First-principles data

Calculations on the intrinsic stacking fault (ISF) on (111) in cubic Ga1 P1 (space group #216) with r2SCAN with an RPA correction yield a fault energy per unit area of 43.8 mJ/m².
Calculations on orthorhombic Ge3 Rh5 (space group #55) (relaxed using the r2SCAN functional, c the shortest axis and b the longest) with HSE06 + Boltzmann transport with a constant mean free path (remark: not checked against measurements) yield a transverse orbital magnetoresistance ratio averaged over three axes for field times mean free path of 100 T nm of 2.7 %, a transverse orbital magnetoresistance ratio averaged over three axes for field times mean free path of 1000 T nm of 58 %, an ordinary (orbital) longitudinal magnetoresistance averaged over three axes at a field–mean-free-path product of 100 T nm of 1.2 % and an ordinary (orbital) longitudinal magnetoresistance averaged over three axes at a field–mean-free-path product of 1000 T nm of 24 %.
Calculations on the 9 non-hydroxyl O atoms (those within 4 Å of the defect) at interstitial H (charge +1; as a hydroxyl; nearest metals Ga at 2.5 Å, In at 2.7 Å, In at 3.0 Å, In at 3.3 Å and Zn at 3.5 Å) in amorphous indium gallium zinc oxide with an atomic ratio of In:Ga:Zn = 2:1:1 with DFT (r2SCAN) (remark: not checked against measurements; a learned potential made the glass; without the cell's charged background, about 0.2 eV higher per unit of positive charge) yield an average initial-state O 1s core-level binding energy shift relative to the same atoms in the defect-free structure of 0.12 eV.
With PBE0-D3(BJ), we obtain for gaseous GaMe2(NHiPr) a molecular dipole of 0.05 D, a highest occupied molecular orbital eigenvalue, ε_HOMO of -6.41 eV, a calculated ε_LUMO − ε_HOMO of 6.04 eV, a ZPE of 477.5 kJ mol⁻¹, a standard molar entropy at 298 K of 445 J/(mol K) and a strongest IR band position (harmonic) of 1201 1/cm.
Calculations on an O atom (bonded to 1 In, 1 Ga and 1 Zn; 3.17 Å from the defect) at an O vacancy holding one H (charge +1; as H on metal; the missing O was bonded to 2 In and 2 Zn; nearest metals In at 2.2 Å, Zn at 2.3 Å, Zn at 3.2 Å, In at 3.3 Å and Ga at 3.5 Å) in low-density non-crystalline InGaZnO4 (mass density 5.24 g/cm³) with HSE06 on r2SCAN geometries (remark: such values missed their lab check; a learned potential made the glass; includes a lasting rearrangement of the glass) yield a ¹⁷O NMR quadrupolar coupling parameter C_Q of 6.01 MHz.
With DFT (r2SCAN), we obtain for hexagonal NbB2 (remark: not checked against measurements) a ballistic conductance per unit area across the (0001) plane of 1.26 ×10¹⁵ S/m², a ballistic conductance per unit area across the (10-10) plane of 1.24 ×10¹⁵ S/m², a ballistic conductance per unit area across the (11-20) plane of 1.25 ×10¹⁵ S/m², a ballistic conductance per unit area across the (10-11) plane of 1.24 ×10¹⁵ S/m² and a ⟨G/A⟩ in the ballistic limit, averaged over all plane normals of 1.24 ×10¹⁵ S/m².
Calculations on the Rh vacancy on Si-terminated MnP-type RhSi(001) (ideal cut, lowest-energy termination) with PBEsol + transition-state theory with r2SCAN vibrations (remark: the same calculation in r2SCAN missed its lab check on pure metals' adatoms; a lower path may exist; may depend on the cell's size; this ideal face wouldn't be stable in equilibrium) yield a log10 of the defect diffusivity perpendicular to [010] in cm²/s at 300 °C of -12.1.
With r2SCAN-D4//ωB97X-D3(BJ), we obtain for the gas-phase ion-pair formation e⁻ + SiMe3I → SiMe2I⁺ + CH3⁻ + e⁻ (remark: not checked against measurements) a thermochemical reaction threshold ΔE(0 K) of 10.39 eV.
With r2SCAN+rVV10, we obtain for one H2O molecule in porous organosilicate glass (SiCOH) with two methyl groups to three Si (modelled as Si27C18O45H54) (at one cell's lowest site, centred 2.34 Å from the nearest atom of the undisturbed glass, closest contact H to O 1.99 Å, at rest) (remark: the glass is a bond-switching model) a guest harm. vib. freq. (7th highest, glass fixed) of 150 1/cm, a guest harm. vib. freq. (8th highest, glass fixed) of 110 1/cm and a guest harm. vib. freq. (9th highest, glass fixed) of 60 1/cm.
With transition-state theory with Eckart tunneling on PW6B95-D3(BJ)//ωB97X-D3(BJ), we obtain for the gas-phase reaction H2O + Si(OCH3)(OSiH3)3 → CH3OH + Si(OH)(OSiH3)3 (second reactant: a molecular model of a methoxy group; surface modeled: silica) (remark: not checked against measurements) a common logarithm of the high-pressure limiting rate coefficient in cm³ molecule⁻¹ s⁻¹ at 100 °C of -27.5, a common logarithm of the high-pressure limiting rate coefficient in cm³ molecule⁻¹ s⁻¹ at 200 °C of -24.9, a common logarithm of the high-pressure limiting rate coefficient in cm³ molecule⁻¹ s⁻¹ at 300 °C of -23.1 and a common logarithm of the high-pressure limiting rate coefficient in cm³ molecule⁻¹ s⁻¹ at 400 °C of -21.8.
With HSE06 on r2SCAN+rVV10 geometries, we obtain for wurtzite-structure ZnO with 25% of its cation sites occupied by Sr (zero stress, one Zn36Sr12O48 SQS supercell, best unconstrained minimum-energy path found for switching 48 f.u.) a calculated energy gap (at the transition state) of 2.91 eV.
With LC-ωPBE-D3(BJ)/SMD//B3LYP-D4 with no outer waters, we obtain for the conversion of [Ru(HO2)(OH)3(H2O)2] to [Ru(HO2)2(OH)2(H2O)2] in water with uptake of H2O2 and release of H2O (ligand, in any protonation state: peroxide) (remark: not checked against measurements, and ωB97M-V/SMD's mean absolute error on binding constants is 8.1 log units) a decimal logarithm of the equilibrium constant K at 25 °C of 2.6.
With PBEsol + Boltzmann transport, we obtain for fcc Cu(111) dosed at random with O to 4.5 atoms/nm² and then annealed (mean of 2 realizations, slab cross-section 89 Å²) (remark: the same calculation in r2SCAN missed its lab check) a fraction of drift momentum lost in surface scattering, 1 - p (0 if specular) of 0.758 and a resistivity increase due to surface scattering times film thickness, per surface, for thick films of 8.76 μΩ cm nm.
Calculations on an O atom (bonded to 3 In and 1 Zn; 3.08 Å from the defect) at an O vacancy (charge 0; the missing O was bonded to 2 In and 3 Zn; nearest metals Zn at 2.0 Å, In at 2.0 Å, Zn at 2.1 Å, In at 2.2 Å and Zn at 2.5 Å) in In-Zn-O in the amorphous phase (In:Zn at. ratio 1:2) with DFT (r2SCAN) (remark: such values missed their lab check; a learned potential made the glass; it may ionize in a larger cell; the sign means little, as η is near 1) yield a ¹⁷O NMR quadrupolar coupling parameter C_Q of 2.94 MHz and an EFG asymmetry parameter η of 1.
Calculations on a Ga atom (bonded to 4 O; 3.68 Å from the defect) at interstitial H (charge -1; as H on metal; nearest metals Zn at 1.7 Å, Zn at 1.8 Å, Zn at 2.6 Å, Zn at 3.3 Å and Zn at 3.3 Å) in amorphous Ga-Zn oxide (Ga:Zn = 1:5) with LAK on r2SCAN geometries (remark: such values missed their lab check; a learned potential made the glass; usually not the lowest form at this charge; the sign means little, as η is near 1) yield a nuclear quadrupole coupling constant C_Q of ⁷¹Ga of -15.0 MHz.
With rev-vdW-DF2, we obtain for HCOOH* → CHOH* + O* on Rh(211) a transition-state O–C bond length for the bond being broken of 2.02 Å, a modulus of the imaginary harmonic frequency of the transition structure on a rigid slab of 329 1/cm, a net charge on the adsorbate at the saddle point (Bader partitioning) of -0.52 e and a ZPE correction to the forward barrier of -0.05 eV.
With r2SCAN on r2SCAN+rVV10 geometries, we obtain for a slab model of the orthorhombic Pca21 Hf0.5Zr0.5O2 (011) surface (free-standing, 8 cation layers) (polarization along the c axis, alternating Hf/Zr layers, coverage of 5 H2O per 37 Å² on each surface) (remark: not checked against measurements; some molecules are loosely bound and turn easily; sensitive to the arrangement of H) an E_vac at the face with positive polarisation charge referenced to E_vac at the face with negative polarisation charge of -2.75 eV.
With LAK, we obtain for a stack of amorphous SiO2 between TaN(001) electrodes with 4.0 extra O atoms/nm² (at interface 1) (remark: one small model of the interface; the same calculation in HSE06 failed its lab check) an n-type Schottky barrier height (metal Fermi level to oxide CBM) of 2.73 eV.
Calculations on nickel substituted on the Al sublattice at the symmetric (101)[010] tilt grain boundary in θ-CuAl2 (solute coverage of 1.08 nm⁻²) with DFT (r2SCAN) (remark: not checked against measurements; a lower structure of the clean boundary exists) yield an energy of segregation from the same kind of site in bulk CuAl2 to the most stable site (negative if bound) of -0.85 eV.
With r2SCAN on r2SCAN+rVV10 geometries, we obtain for the reaction Si-H + HF → Si-F + H2 of one molecule with one Si-H bond in silicon (amorphous, hydrogenated, 10 at.% H, cell formula H12Si108) (at one 1.49 Å bond picked for a low transition state, with the attacked Si bonded to H at 1.49, H at 1.49, Si at 2.30 and Si at 2.30 Å, and the leaving H to Si at 1.49 Å, the 1st of 2 such) (remark: barely checked against measurements; a learned potential made the glass; other bonds change too; some cells of the glass have a lower form; probably about 0.2 eV too low, to judge by coupled cluster on molecules; the highest of 2 saddles) a ΔE‡ (relative to the separated gas molecule and glass) of 1.05 eV.
With ωB97M-V//ωB97X-D3(BJ), we obtain for gas-phase AlH homolysis to Al and H (remark: not checked against measurements) a 0 K bond dissociation energy of 3.12 eV.
Calculations on As substituting for Si at the coincidence interface of C54 TiSi2(001) with Ti-terminated TiN(111) (most stable site, one solute atom per 1.38 nm², matched at 7:19 surface cells, rotated by 4.2°, TiN strained by -3.1% and -3.6%, with a the shortest axis and c the longest) with DFT (r2SCAN) (remark: an idealized interface, with no sites tried inside the TiN; may not be fully relaxed; the host has moments that may be an artifact; the interface was relaxed in a higher electronic state) yield a minimum As-Ti distance from the solute of 2.45 Å, a minimum As-Si distance from the solute of 2.48 Å, a Bader charge of the As solute of -1.19 e and a Voronoi cell volume of the As solute of 14.8 Å^3.
With r2SCAN-D4//ωB97X-D3(BJ), we obtain for gaseous CH3OO (name: methylperoxyl radical) (remark: this method's mean absolute error is over its lab check's limit) an adiabatic electron affinity EA_ad of 0.92 eV.
Calculations on the bcc W(110) / 7 atomic planes of N-terminated rock-salt TiN(111) / hcp Ru(0001) junction (listed from the bottom up, matched at 10:9:12 surface cells, strained by up to 3.1%, each crystal's close-packed rows turned from the last one's by 0° then 29°) with DFT (r2SCAN) (remark: an idealized interface) yield an interplanar separation across the TiN/upper Ru interface of 1.68 Å, a nearest-neighbour N–Ru spacing (minimum) between the TiN and the overlying Ru of 1.96 Å and a nearest-neighbour Ti–Ru spacing (minimum) between the TiN and the overlying Ru of 2.83 Å.